DFT results

compound	symmetry	case	functional	remark	result	measured
double perovskite La2ZnPtO6	-	(010)-oriented surface, film thickness 8.6 Å	vdW-DF	-	valence band maximum below the vacuum level 5.18 eV	-
wolframite InNbO4	-	substitutional Sb on the In site, 1 out of 4	r2SCAN+rVV10	-	calculated widest DOS gap near the Fermi level EF 1.868 eV; calculated ε(lowest unoccupied) − ε(highest occupied) 1.868 eV	-
Ti4CN3	P2/c	(110) surface, 7.6 Å film	PBEsol+DMFT	-	maximum PM-phase persistent d-shell moment 0.072 Bohr magnetons; largest equal-time local magnetic moment of any d shell 1.484 Bohr magnetons; m*/m_band 1.146	-
SrCoNiP2	I-4m2, no. 119	(100)-oriented surface, film thickness 7.6 Å	HSEsol	-	net spin moment 0.14 μB per atom	-
Sr4ZnIn3	P4/mmm	(110) surface, 8.3 Å film	HSE06	-	calculated E_gap 0.00 eV	-
Cs3RbK2Sb2	P3m1	Ba substituting for K (site 1 of 2), 1 in 8	HSE06	doubtful: it includes the strain energy of another functional's geometry	substitutional energy -0.46 eV	-
ordered In0.375Ga0.625P	Amm2, no. 38	substitutional Si on the P site (site 1 of 5), 1 out of 16	r²SCAN	-	unit-cell edge length a 3.940 Å; lattice parameter b 15.92 Å; lattice parameter c 11.38 Å; ⟨d⟩ from the doped site to its 4 NNs 2.475 Å; relative change in volume per atom 0.421 %	-
Sr2MnPt7P3	F222, no. 22	substitutional B on the P site (4-fold site), 1 out of 6	MACE-MPA-0 (machine-learned potential)	-	substitutional energy 1.94 eV	-
Rb2KCoH6	Fm-3m, no. 225	-	PET-OMat-S+D3(BJ) (machine-learned potential)	-	longitudinal sound velocity vl (polycrystalline) 4.008 km/s; transverse wave speed cT in a polycrystalline solid 2.329 km/s; θD^el 317.5 K	-
LaAgSb	P6_3/mmc, no. 194	substitutional Si on the Sb site, 1 out of 12	HSE06	-	calculated ε(lowest unoccupied) − ε(highest occupied) 0.000 eV	-
inverse Heusler Mn2CoSi	F-43m, no. 216	-	PBEsol+DMFT	-	maximum PM-phase persistent d-shell moment 2.626 Bohr magnetons; largest equal-time local magnetic moment of any d shell 2.989 Bohr magnetons	-
InGa6P4As3	Cm, no. 8	neutral vacant As site (site 3 of 3), 42 atoms per supercell, pure elements as reference	LDA	doubtful: it includes the strain energy of another functional's geometry	defect formation energy 3.54 eV	-
GaN	P4_2/mnm, no. 136	-	DD-RSH-CAM	-	calculated widest DOS gap near the Fermi level EF 3.724 eV; calculated ε(lowest unoccupied) − ε(highest occupied) 3.724 eV	GaN (wurtzite, P63mc): band gap 3.5 eV (300 K)
Sc3RuPd2	P4/mmm, no. 123	(101)-oriented surface, film thickness 9.2 Å	PBEsol	-	surface energy γ 2.00 J m⁻²	-
LaHfNbN3	P21/m	neutral Hf-on-Nb antisite, 24-atom cell, from the pure elements	HSE06	doubtful: it includes the strain energy of another functional's geometry	defect formation energy -0.67 eV	-
Mg2GeO4	Fd-3m	-	AM05	-	harmonic average of the effective mass of holes over crystal directions 0.916 m₀	-
RuPdGa2	P4/mmm, no. 123	(110)-oriented surface, film thickness 10.8 Å	PBEsol	-	E_vac − EF 4.87 eV	-
Pd7InSb2	I4/mmm	-	r²SCAN	-	near-Fermi-level density of states (DOS, window half-width ≈ 0.4 eV) 0.323 states/eV per atom	-
Mg2PtAl	P63/mmc	-	optPBE-vdW	-	near-Fermi-level density of states (DOS, window half-width ≈ 0.2 eV) 0.289 states/eV per atom	-
YbPd2Pt	P4/mmm, no. 123	-	OFR2	-	volume 16.0 Å³ per atom	-
BaPd6Ge4	P-6m2	neutral Ge vacancy (10-fold site), 33-atom cell, from the pure elements	HSE06	doubtful: it includes the strain energy of another functional's geometry	defect formation energy 1.13 eV	-
RbVN2	I-42d	-	rMS-RPBEl	-	ΔHf -0.60 eV per atom	-
ordered MgZr0.5Ti0.5O3	P4mm, no. 99	-	DD-RSH-CAM	-	calculated widest DOS gap near the Fermi level EF 7.216 eV; calculated ε(lowest unoccupied) − ε(highest occupied) 7.216 eV	-
La4PtSeS2	P2/m, no. 10	substitutional Br on the S site (site 1 of 2), 1 out of 8	AM05	-	near-Fermi-level density of states (DOS, window half-width ≈ 0.4 eV) 0.677 states/eV per atom	-
RbCaVI2Cl4	C2, no. 5	-	HSE06	-	net spin moment 0.22 μB per atom	-
Cd4ZnSeTe4	I-4m2	In substituting for Cd (next to 4 Te), 1 in 20	HSE06	-	calculated widest DOS gap near the Fermi level EF 1.291 eV; calculated ε(lowest unoccupied) − ε(highest occupied) 0.000 eV	-
ordered Al0.75In0.25As0.25Sb0.75	Cm, no. 8	-	MACE-MPA-0 (machine-learned potential)	-	ΔHf -0.20 eV per atom	-
SrPtIn	P2_13, no. 198	(001)-oriented surface, film thickness 10.5 Å	PBEsol	-	surface energy γ 0.81 J m⁻²	-
K2NaMnCl6	I4/m	Ba substituting for K, 1 in 6	PBEsol+U	-	net magnetic moment of the simulation cell (spin only) 13 Bohr magnetons; highest spin magnetic moment among all atomic sites 4.348 Bohr magnetons	-
Pd2Cu3	C2/m, no. 12	substitutional Li on the Pd site, 1 out of 12	r²SCAN	-	near-Fermi-level density of states (DOS, window half-width ≈ 0.4 eV) 0.341 states/eV per atom	-
Zr3Pt4As4	I-42m	-	AM05	doubtful: it includes the strain energy of another functional's geometry	ΔHf -0.75 eV per atom	-
NaLa2FeO6	R-3, no. 148	substitutional Ti on the La site, 1 out of 6	r²SCAN	doubtful: the result may have an error that comes from the set-up or the analysis	⟨d⟩ from the doped site to its 9 NNs 2.383 Å	-